Within r2SCAN, the (110) surface of TiWAgCu2 (space group I4mm) (5.7 Å film) is found to have a work function Φ of 4.16 eV.